| crystal | case | functional | remark | E(0/-1) − EV, with EV of GaN [eV] | conduction band minimum of GaN minus the (0/-1) charge transition level [eV] | 0/-1 trap level above the valence band edge of amorphous SiO2 [eV] | thermodynamic transition level (0/-1), energy below the conduction band minimum of amorphous SiO2 [eV] |
|---|---|---|---|---|---|---|---|
| interstitial H atom near the interface of SiO2 with GaN(1-100) | 3.5 Å into the amorphous SiO2 from interface 2, bonded to 1 O at charge +1, bonded to 1 Si at charge -1 | hybrid DFT (HSE06) | one site in one model; a metastable level; this method missed its lab check | 1.40 | 1.81 | 2.56 | 4.91 |